DFT results

formula	space group	case	method	largest on-site spin moment [Bohr magnetons]
MnTe2S6	C2/m	neutral Te interstitial, 27-atom cell	r2SCAN+rVV10	3.734